Simulation summary

- NbAuAl2 [No. 123]: PBEsol Debye characteristic temperature from elastic data 290.9 K
- In2Ga3As4Sb [Cm]: MACE-MPA-0 (machine-learned potential) Debye characteristic temperature from elastic data 239.5 K
- ordered TiPdGe0.5Si0.5 [No. 160]: PBEsol Debye characteristic temperature from elastic data 384.0 K
- SrMgO2 [No. 123]: PBEsol Debye characteristic temperature from elastic data 567.0 K
- ordered Sr0.5Ca0.5AgZnSi2 [No. 21]: PBEsol Debye characteristic temperature from elastic data 392.1 K
- Hf2WAu [No. 123]: PBEsol Debye characteristic temperature from elastic data 237.4 K
- ZrAl2Ga [No. 139]: PBEsol Debye characteristic temperature from elastic data 511.6 K
- CsHHfF6 [No. 1]: HSE12 Debye characteristic temperature from elastic data 115.9 K
- Sr2MgN6C6O6 [No. 148]: PBEsol Debye characteristic temperature from elastic data 500.7 K
- TaNi3 [No. 69]: r2SCAN Debye characteristic temperature from elastic data 421.6 K
- InGa4Al2As7 [No. 160]: PBEsol Debye characteristic temperature from elastic data 324.6 K
- ordered Cs0.5Rb1.5Te [No. 115]: HSEsol Debye characteristic temperature from elastic data 111.3 K
- ordered Ba1.5Sr0.5N2Br [No. 1]: PBEsol Debye characteristic temperature from elastic data 234.1 K
- TaNb2C3 [No. 190]: PET-OMAD-S (machine-learned potential) Debye characteristic temperature from elastic data 518.7 K
- RbAlTe2 [No. 140]: SG4 Debye characteristic temperature from elastic data 166.7 K
- CaYPS [No. 160]: PBEsol Debye characteristic temperature from elastic data 435.1 K